Calculated properties

Within HSE06 on r2SCAN geometries, a Ga atom (bonded to 4 O; 2.67 Å from the defect) at an O vacancy holding one H (charge -1; as H on metal; the missing O was bonded to 1 In, 1 Ga and 1 Zn; nearest metals In at 1.9 Å, Ga at 2.1 Å, Zn at 2.1 Å, Ga at 2.8 Å and Ga at 3.2 Å) in amorphous InGaZnO4 (remark: such values missed their lab check; a learned potential made the glass; it may ionize in a larger cell; metals trap two of the electrons, and in HSE06 such forms are almost never as stable as charge +1) is found to have a nuclear quadrupole coupling constant C_Q of ⁷¹Ga of -14.9 MHz.